First-principles data

1. LaSbO in C2/m: r²SCAN (remark: elastically unstable) single-crystal elastic constant C46 18.7 GPa
2. K₄B₁₀O₁₅(OH)₄ in C2/c: r²SCAN single-crystal elastic constant C44 19.5 GPa, single-crystal elastic constant C55 31.7 GPa, single-crystal elastic constant C66 21.2 GPa, single-crystal elastic constant C15 21.3 GPa, single-crystal elastic constant C25 -7.8 GPa, single-crystal elastic constant C35 15.7 GPa
3. C₄H₁₃Na₅O₁₆P₂ in C2/c: r²SCAN+rVV10 single-crystal elastic constant C44 20.0 GPa, single-crystal elastic constant C55 17.5 GPa, single-crystal elastic constant C66 6.2 GPa, single-crystal elastic constant C15 -3.9 GPa, single-crystal elastic constant C25 1.0 GPa, single-crystal elastic constant C35 0.9 GPa
4. TiRhIrZn in F-43m: r²SCAN single-crystal elastic constant C11 343 GPa, single-crystal elastic constant C12 175 GPa, single-crystal elastic constant C44 126 GPa
5. SrLa2YS4 in P2/m: r²SCAN single-crystal elastic constant C46 25.0 GPa
6. C₅H₆N₂ in P2₁2₁2₁: r²SCAN+rVV10 single-crystal elastic constant C11 18.3 GPa, single-crystal elastic constant C12 10.9 GPa, single-crystal elastic constant C13 7.3 GPa, single-crystal elastic constant C22 18.0 GPa, single-crystal elastic constant C23 6.5 GPa, single-crystal elastic constant C33 28.5 GPa
7. MnScAlS4 in Imma: r²SCAN single-crystal elastic constant C44 46.5 GPa, single-crystal elastic constant C55 46.4 GPa, single-crystal elastic constant C66 29.6 GPa
8. RbCrP₂O₇ in P2₁/c: r²SCAN+U single-crystal elastic constant C44 33.1 GPa, single-crystal elastic constant C55 41.1 GPa, single-crystal elastic constant C66 77.3 GPa, single-crystal elastic constant C15 0.0 GPa, single-crystal elastic constant C25 6.1 GPa, single-crystal elastic constant C35 -0.1 GPa
9. Ge₃TeSe₂ in Cmc2₁: r²SCAN+rVV10 (remark: elastically unstable) single-crystal elastic constant C11 65.1 GPa, single-crystal elastic constant C12 11.2 GPa, single-crystal elastic constant C13 1.5 GPa, single-crystal elastic constant C22 20.9 GPa, single-crystal elastic constant C23 -2.2 GPa, single-crystal elastic constant C33 69.5 GPa
10. SrTe₃ in P4̄2₁m: r²SCAN+rVV10 single-crystal elastic constant C11 53.7 GPa, single-crystal elastic constant C12 32.4 GPa, single-crystal elastic constant C13 15.9 GPa, single-crystal elastic constant C33 62.2 GPa, single-crystal elastic constant C44 19.7 GPa, single-crystal elastic constant C66 34.3 GPa
11. Ba₂GeSe₂S₂ in P2₁/m: r²SCAN+rVV10 single-crystal elastic constant C46 -1.9 GPa
12. C₁₂H₈CoN₈ in P1̄: r²SCAN+rVV10 single-crystal elastic constant C44 12.7 GPa, single-crystal elastic constant C55 6.3 GPa, single-crystal elastic constant C66 4.7 GPa, single-crystal elastic constant C14 3.3 GPa, single-crystal elastic constant C15 1.9 GPa, single-crystal elastic constant C16 -1.2 GPa
13. TlAlS₂ in C2/c: r²SCAN+rVV10 single-crystal elastic constant C11 58.5 GPa, single-crystal elastic constant C12 34.2 GPa, single-crystal elastic constant C13 28.2 GPa, single-crystal elastic constant C22 58.3 GPa, single-crystal elastic constant C23 28.1 GPa, single-crystal elastic constant C33 62.1 GPa
14. YTaO4 in P21/c: r²SCAN single-crystal elastic constant C44 108 GPa, single-crystal elastic constant C55 73.2 GPa, single-crystal elastic constant C66 0.1 GPa, single-crystal elastic constant C15 25.5 GPa, single-crystal elastic constant C25 27.6 GPa, single-crystal elastic constant C35 -0.8 GPa
15. Sr₁₆Cu₈O₂₃ in P1̄: r²SCAN single-crystal elastic constant C45 2.2 GPa, single-crystal elastic constant C46 -5.5 GPa, single-crystal elastic constant C56 9.2 GPa
16. Ca₄NiCo₃Si₈O₂₄ in P1: r²SCAN+U single-crystal elastic constant C45 1.0 GPa, single-crystal elastic constant C46 -0.9 GPa, single-crystal elastic constant C56 3.5 GPa
17. Sc₃NbMn₈ in P1: r²SCAN single-crystal elastic constant C24 -2.6 GPa, single-crystal elastic constant C25 4.6 GPa, single-crystal elastic constant C26 4.2 GPa, single-crystal elastic constant C34 3.0 GPa, single-crystal elastic constant C35 0.9 GPa, single-crystal elastic constant C36 2.7 GPa
18. C12H18Cl2N2O2 in P-1: r²SCAN+rVV10 single-crystal elastic constant C11 27.6 GPa, single-crystal elastic constant C12 15.1 GPa, single-crystal elastic constant C13 3.7 GPa, single-crystal elastic constant C22 17.5 GPa, single-crystal elastic constant C23 8.8 GPa, single-crystal elastic constant C33 36.5 GPa
19. HoAuAl in Pnma: r²SCAN single-crystal elastic constant C11 172 GPa, single-crystal elastic constant C12 65.3 GPa, single-crystal elastic constant C13 68.9 GPa, single-crystal elastic constant C22 177 GPa, single-crystal elastic constant C23 86.7 GPa, single-crystal elastic constant C33 162 GPa
20. La₂MgAg₄Zn₃ in P4̄m2: r²SCAN single-crystal elastic constant C11 79.8 GPa, single-crystal elastic constant C12 58.8 GPa, single-crystal elastic constant C13 63.6 GPa, single-crystal elastic constant C33 90.6 GPa, single-crystal elastic constant C44 26.9 GPa, single-crystal elastic constant C66 11.5 GPa
21. Y3Zn3Al2 in Cmcm: r²SCAN single-crystal elastic constant C44 43.9 GPa, single-crystal elastic constant C55 63.1 GPa, single-crystal elastic constant C66 57.3 GPa
22. BaAu₂Al in Pnma: r²SCAN single-crystal elastic constant C44 12.6 GPa, single-crystal elastic constant C55 31.8 GPa, single-crystal elastic constant C66 22.1 GPa
23. α-Na₂PtO₃: r²SCAN single-crystal elastic constant C44 56.8 GPa, single-crystal elastic constant C55 56.3 GPa, single-crystal elastic constant C66 72.2 GPa, single-crystal elastic constant C15 19.5 GPa, single-crystal elastic constant C25 -18.0 GPa, single-crystal elastic constant C35 0.8 GPa
24. Ca₃Pt₂Ge₃ in Cmcm: r²SCAN single-crystal elastic constant C44 35.7 GPa, single-crystal elastic constant C55 43.0 GPa, single-crystal elastic constant C66 36.7 GPa
25. Mn₃Co₂ in R3̄m: r²SCAN single-crystal elastic constant C11 256 GPa, single-crystal elastic constant C12 65.3 GPa, single-crystal elastic constant C13 44.0 GPa, single-crystal elastic constant C33 291 GPa, single-crystal elastic constant C44 70.8 GPa, single-crystal elastic constant C14 -40.8 GPa
26. Ti₆BP₂ in P6̄2m: r²SCAN single-crystal elastic constant C11 339 GPa, single-crystal elastic constant C12 99.0 GPa, single-crystal elastic constant C13 95.6 GPa, single-crystal elastic constant C33 276 GPa, single-crystal elastic constant C44 129 GPa
27. Ba6SrZr(BO3)6 in R-3: r²SCAN single-crystal elastic constant C11 104 GPa, single-crystal elastic constant C12 37.7 GPa, single-crystal elastic constant C13 53.1 GPa, single-crystal elastic constant C33 146 GPa, single-crystal elastic constant C44 36.3 GPa, single-crystal elastic constant C14 -2.1 GPa
28. Mg5In6Bi in Immm: r²SCAN single-crystal elastic constant C44 4.5 GPa, single-crystal elastic constant C55 13.0 GPa, single-crystal elastic constant C66 7.2 GPa
29. Ca₃Ga₂P₄ in C2/c: r²SCAN single-crystal elastic constant C11 114 GPa, single-crystal elastic constant C12 30.9 GPa, single-crystal elastic constant C13 39.0 GPa, single-crystal elastic constant C22 140 GPa, single-crystal elastic constant C23 34.0 GPa, single-crystal elastic constant C33 92.2 GPa
30. MgHg₂ in I4/mmm: r²SCAN single-crystal elastic constant C11 54.0 GPa, single-crystal elastic constant C12 44.5 GPa, single-crystal elastic constant C13 38.1 GPa, single-crystal elastic constant C33 128 GPa, single-crystal elastic constant C44 19.0 GPa, single-crystal elastic constant C66 3.2 GPa
31. Cu₂Zn in Cmcm: r²SCAN single-crystal elastic constant C44 37.5 GPa, single-crystal elastic constant C55 43.3 GPa, single-crystal elastic constant C66 42.4 GPa
32. LaMg2SnSi in I4mm: r²SCAN single-crystal elastic constant C11 107 GPa, single-crystal elastic constant C12 33.9 GPa, single-crystal elastic constant C13 41.6 GPa, single-crystal elastic constant C33 94.1 GPa, single-crystal elastic constant C44 27.1 GPa, single-crystal elastic constant C66 44.0 GPa